Calculated properties

| Crystal | Symmetry | System | Method | Remark | Result |
|---|---|---|---|---|---|
| Sc2FeCoRh2 | #12 | - | PBE | - | density of states within about 0.4 eV of the Fermi energy 0.919 states/eV per atom; spin polarisation of the electronic states near the Fermi level -15.01 %; largest local spin magnetic moment μ_spin 2.347 Bohr magnetons; energy of mixing ΔE_mix (reference states: ScFeRh and ScCoRh, both in space group Imma) -9.485 meV atom⁻¹ |
| Be2AlNi3 | #164 | - | r²SCAN | - | density of states within about 0.4 eV of the Fermi energy 0.480 states/eV per atom |
| Pt3PdGeSi3 | #6 | - | PBE | - | density of states within about 0.4 eV of the Fermi energy 0.254 states/eV per atom |
| Mo5B2Si | I4/mcm | Cr substituting for Mo (4-fold site), 10% Cr | r2SCAN+rVV10 | - | density of states within about 0.4 eV of the Fermi energy 0.623 states/eV per atom |
| AuSbTe2 | #160 | Pb atom occupying an Au lattice site (Pb_Au), 1 in 7 | PBEsol | - | density of states within about 0.4 eV of the Fermi energy 0.539 states/eV per atom |
| ZrCuSi2 | P4/nmm | - | PBE | doubtful | density of states within about 0.4 eV of the Fermi energy 0.350 states/eV per atom |
| Ru3IrO8 | Pmmm | - | TPSS | - | density of states within about 0.4 eV of the Fermi energy 0.553 states/eV per atom |
| Sr2TiRuO6 | #123 | N atom occupying an O lattice site (N_O) (next to 2 Ru), 16.7% N | PBEsol | - | density of states within about 0.4 eV of the Fermi energy 0.272 states/eV per atom; spin polarisation of the electronic states near the Fermi level -2.00 %; total magnetization of the cell 0.124 Bohr magnetons; largest local spin magnetic moment μ_spin 0.082 Bohr magnetons |